Calculated properties

r2SCAN+rVV10, with faces that a learned potential relaxed and DFT didn't predicts that tetragonal Ag1 Sb1 Te2 (space group P4/mmm) (face: (0 0 1)) has a 5 nm particle formation energy from slabs optimized with a machine learning potential rather than DFT of 0.045 eV/atom.
r2SCAN, with faces that a learned potential relaxed and DFT didn't predicts that hexagonal Eu1 F3 (space group P6₃/m) has a 5 nm particle formation energy from slabs optimized with a machine learning potential rather than DFT of -3.901 eV/atom.